wurtzite CdO in P63mc by a calculation of effective masses (r2SCAN on HSE06's structure, without spin-orbit coupling) -> hole mass in the lightest direction 1.44 mₑ, hole mass in the heaviest direction 2.59 mₑ, holes' distance to the next band at their edge 0.00 eV, electrons' least distance to the next band, among the states near their edge 4.28 eV, holes' least distance to the next band, among the states near their edge 0.00 eV, distance from the electrons' edge to the other spin's 0.00 eV
InTeCl (indium telluride chloride) in No. 58 by a calculation of effective masses (r2SCAN on HSE06+D3's structure, without spin-orbit coupling) -> hole mass in the lightest direction 0.67 mₑ, hole mass in the heaviest direction 1.30 mₑ, holes' distance to the next band at their edge 0.03 eV, electrons' least distance to the next band, among the states near their edge 0.34 eV, holes' least distance to the next band, among the states near their edge 0.00 eV
LaAsO4 (lanthanum orthoarsenate) in No. 88 by a calculation of effective masses (r2SCAN on HSE06's structure, without spin-orbit coupling) -> hole mass in the lightest direction 6.09 mₑ, hole mass in the heaviest direction 7.08 mₑ, holes' distance to the next band at their edge 0.00 eV, electrons' least distance to the next band, among the states near their edge 0.40 eV, holes' least distance to the next band, among the states near their edge 0.00 eV
Li8SnO6 in Cm by a calculation of effective masses (r2SCAN on HSE06's structure, without spin-orbit coupling) -> hole mass in the lightest direction 2.22 mₑ, hole mass in the heaviest direction 12.31 mₑ, holes' distance to the next band at their edge 0.13 eV, electrons' least distance to the next band, among the states near their edge 3.63 eV, holes' least distance to the next band, among the states near their edge 0.00 eV